Computed values

compound	system	functional	remark	result
three-coordinated Ge defect (2 × Ge, 1 × O neighbors) near the interface of Ge(001) with Al2O3	0.3 Å into the Ge from interface 2, the lower (001) face of Ge against Al2O3, total charge 0, reaction: Ge• + H2O → Ge-OH + H	RPBE	one path at one site in one model; the bonds that change differ from those named; the released atom ends up bonded, not free; a carrier stays in the bands, so the reacting atoms have another charge; not checked against measurements	activation energy of the forward reaction 1.44 eV; reverse activation energy 1.19 eV; total-energy change from initial to final state 0.25 eV
Si dangling bond with one back bond each to Ge, O and Si near the SiO2/Si0.5Ge0.5(001) interface (Si0.5Ge0.5 strained to Si)	0.7 Å into the Si0.5Ge0.5 from interface 2, total charge 0, reaction: Si• + H2O → Si-OH + H	r2SCAN	one path at one site in one model; the released atom ends up bonded, not free; not checked against measurements	activation energy of the forward reaction 0.11 eV
V_O near the Al2O3/GaAs(001) interface (Ga-terminated GaAs)	5.8 Å into the amorphous Al2O3 from interface 1, the upper cation-terminated (001) face of GaAs against Al2O3, total charge +1, reaction: H in the O vacancy → the vacancy + H on a nearby anion	HISS	one path at one site in one model; an end point may not be fully relaxed; not checked against measurements	activation energy of the forward reaction 2.46 eV; reverse activation energy 0.43 eV; total-energy change from initial to final state 2.02 eV
ordinary Zn–O bond in the vicinity of the interface of amorphous HfO2 on amorphous InGaZn4O7	1.9 Å into the amorphous InGaZn4O7 from interface 2, total charge 0, reaction: Zn-O + H2O → Zn-OH + H-O	r2SCAN	one path at one site in one model; not checked against measurements	activation energy of the forward reaction 0.84 eV; reverse activation energy 0.37 eV; total-energy change from initial to final state 0.47 eV